At the PET-OMat-S+D3(BJ) (machine-learned potential) level, the (100) surface of Ca2Pb in Pnma (18.4 Å film) shows a surface energy of 0.77 J/m2. According to r²SCAN+rVV10, a neutral V_H center in H1 Ni2 in P-3m1 (27-atom simulation cell, Ni-rich chemical potentials) has a formation energy of 0.22 eV. According to PBEsol+DMFT, a (100) slab of As1 Pd1 Rh1 (thickness: approx. 8 Å, indexing: ordered cell) has a calculated band gap of 0.00 eV. According to DFT (r2SCAN), a two-dimensional (2D) nanosheet of Pt1 Se2 in R-3m (2L) has an electron affinity of 4.52 eV. At the DFT (PBEsol) level, the (100) facet of Ca1 N1 Rh1 Si1 in P4/nmm (7.7 Å thick) shows a work function of 3.69 eV. At the HSE12s level, the (001) facet of Ga6 Pd1 Ru5 in Immm (12.7 Å thick) shows a work function of 4.77 eV. According to MACE-MPA-0 (machine-learned potential), ordered HfSb0.25As0.5P0.25 in P-6m2 has an elastic constant C44 of 109.7 GPa, a Poisson's ratio (Hill average) of 0.283, a longitudinal speed of sound in a polycrystal of 4.425 km/s, a transverse speed of sound in a polycrystal of 2.432 km/s and an elastic Debye temperature of 295.9 K. At the PBEsol+D3(BJ) level, a Te_I center in ordered BiSeCl0.5I0.5 in P3m1 (1 in every 4 substituted) (remark: doubtful: the moment doesn't fit the electron count, so bands are partly filled on this k-mesh) shows a calculated widest gap near the Fermi level of 0.612 eV and a calculated gap between filled and empty levels of 0.000 eV. According to OFR2, a neutral C_i center in Co2 Pt1 in I4/mmm (27-atom simulation cell, Pt-rich chemical potentials) (remark: doubtful: it includes the strain energy of another functional's geometry) has a formation energy of 0.94 eV. According to TM, a neutral Mg_i center in Ag1 I1 Mg2 O6 in R3 (relative to the pure elements, supercell of 40 atoms) (remark: doubtful: it includes the strain energy of another functional's geometry) has a formation energy of -2.76 eV. According to hybrid DFT (HSE06), KNaHg2Br6 in R-3 has a calculated widest gap near the Fermi level of 3.215 eV and a calculated gap between filled and empty levels of 3.215 eV. According to DFT (r2SCAN), a substitutional vanadium impurity at the Pb site in rock-salt PbTe (1 in every 16 substituted) has a lattice constant a of 6.502 Å, a mean distance from the doped site to its 6 nearest neighbours of 3.013 Å and a change in volume per atom of -1.553 %.